r2SCAN gives Cu_Zn in ZnMoNb2 (P4/mmm) (with 10% copper) a lattice constant a of 3.280 Å, a lattice constant c of 6.077 Å, a mean distance from the doped site to its 14 nearest neighbours of 2.949 Å and a change in volume per atom of -0.284 %.
LDA gives MoNiB2 (P21/m) a density of states within about 0.2 eV of the Fermi level of 0.262 states/eV per atom.
r²SCAN+rVV10 predicts that a neutral B vacancy (site 1 of 2) in MnCoB2 (Pmc21) (32-atom cell, from the pure elements) (remark: doubtful: it includes the strain energy of another functional's geometry) has a formation energy of 0.95 eV.
r2SCAN predicts that O_N (site 5 of 5) in Al2In4N5P (P3m1) (1 out of 15) has a lattice constant a of 3.528 Å, a lattice constant c of 17.23 Å, a mean distance from the doped site to its nearest neighbour of 1.852 Å and a change in volume per atom of 0.797 %.
r2SCAN gives Cr_Ni⁰ in NiCrBaAs2 (I-4m2) (25-atom simulation cell) (remark: doubtful) a density of states within about 0.4 eV of the Fermi level of 0.421 states/eV per atom, a spin polarisation near the Fermi level of 83.99 %, a net spin moment of the cell of 16 μB and a largest spin moment on one atom of 3.285 μB.
PBEsol gives NbRb2I6 (Fm-3m) a volume of 39.4 Å³/atom.
r2SCAN predicts that K3NaAg2SbBi (Pm) has an energy of mixing from Na4Ag2SbBi and K4Ag2SbBi in the Amm2 structure of 12.43 meV/atom.
PBEsol gives Sc2GaF9 (P-3m1) a shear modulus (Hill average) of 46.29 GPa, a Young's modulus (Hill average) of 120.9 GPa, a highest zone-centre vibration of the computed cell of 665.7 cm⁻¹, an energy of mixing from ScF3 and GaF3 in the Pm-3m structure of -10.45 meV/atom, a Poisson's ratio (Hill average) of 0.306 and a longitudinal speed of sound in a polycrystal of 7.441 km/s.
r²SCAN+rVV10 gives V_Sb⁰ (next to 2 Co) in AuCo3Sb12 (R-3) (32-atom simulation cell) a density of states within about 0.4 eV of the Fermi level of 0.340 states/eV per atom.
r²SCAN+D3(BJ) predicts that TaSe2 (P-6m2) has a density of states within about 0.4 eV of the Fermi level of 0.626 states/eV per atom.
HSE06 predicts that Hf_Ta⁰ (site 3 of 3) in Nb2Ta3HfN6 (P3m1) (48-atom cell, μi = μi(pure element)) (remark: doubtful: it includes the strain energy of another functional's geometry) has a formation energy of -0.87 eV.
optPBE-vdW gives Ni12Au2Co13 (Cm) (near configuration) (remark: doubtful: it includes the strain energy of another functional's geometry) an interaction energy of the pair (negative for attraction) of -0.024 eV.
HSE06 predicts that Al5Ga2P5As2 (Cm) (remark: doubtful: it includes the strain energy of another functional's geometry) has a formation energy of -0.64 eV/atom.
MS0 gives Sb_Sn (7-fold site) in Sn7Co3 (Im-3m) (1 out of 28) (remark: doubtful: it includes the strain energy of another functional's geometry) a substitution energy of 0.26 eV.
r2SCAN predicts that the (110) surface plane of Ga2RhSc3 (P4/mmm) (7.0 Å thin film) has a density of states within about 0.2 eV of the Fermi level of 0.875 states/eV per atom.
r²SCAN+SOC predicts that H_i⁰ in Pt4CaGe2 (P4_2/mnm) (28-atom cell, μi = μi(pure element)) (remark: doubtful: it includes the strain energy of another functional's geometry) has a formation energy of 0.50 eV.
r2SCAN predicts that AgRhMg5 (P4/mmm) has a density of states within about 0.4 eV of the Fermi level of 0.384 states/eV per atom.
r2SCAN gives Zr_Ti (site 2 of 2) in SnTi4PN2 (P-6m2) (1 out of 16) a lattice constant a of 3.153 Å, a lattice constant c of 12.49 Å, a mean distance from the doped site to its 3 nearest neighbours of 2.223 Å and a change in volume per atom of 1.499 %.
r2SCAN predicts that GaCd2Mg (Cmcm) (remark: doubtful: it relaxed to a cell whose proportions differ from the given one's by over 8%) has a volume of 20.5 Å³/atom.
LAK predicts that InAl3As2Sb2 (P3m1) has a calculated widest gap near the Fermi level of 0.324 eV and a calculated gap between filled and empty levels of 0.324 eV.
HISS predicts that the (11-20) surface of InAlSe2 (R3m) (9.3 Å film) has a calculated band gap of 1.26 eV.
r2SCAN predicts that Ni_Mg (site 1 of 2) in Sc9Mg3O2 (P-3m1) (1 out of 6) has a substitution energy of -0.05 eV.
r2SCAN gives the (10-10) surface plane of Nb3CN2 (P-62m) (13.3 Å thin film) a mean distance to the nearest neighbour of 2.182 Å, a distance between the film's outermost nuclei of 11.72 Å and a shortest distance between two atoms of 2.058 Å.
r²SCAN+D3(BJ) gives SnAl2I2Br4 (P1) a formation energy of -1.05 eV/atom.
r2SCAN gives AuCuKRbCl2Br4 (I-4m2) a volume of 29.7 Å³/atom.
r2SCAN gives In_Rh⁰ in In3RhCa2 (R-3m) (24-atom simulation cell) a mean outward shift of the defect site's first shell of neighbours of 0.127 Å and a largest shift of a host atom of 0.136 Å.
BEEF-vdW predicts that InNi2Zr2 (Cmmm) has a density of states within about 0.2 eV of the Fermi level of 0.731 states/eV per atom.
HSE06 predicts that the (010) surface plane of Ag4AuPd (C2/m) (4.1 Å thin film) has a work function of 4.53 eV.
EAM (force field) gives Pt3NiPd8 (P1) an elastic Debye temperature of 275.4 K.
SevenNet-0 (machine-learned potential) gives the (11-20) surface plane of GaPd2Ba (R-3m) (13.1 Å thin film) a surface energy of 0.67 J/m2.
r2SCAN gives YScSe2 (P4/mmm) a density of states within about 0.4 eV of the Fermi level of 0.602 states/eV per atom.
r²SCAN+D3(BJ)-ATM gives the (001) surface plane of AuKS3 (C2/c) (6.9 Å thin film) a surface energy of 0.19 J/m2.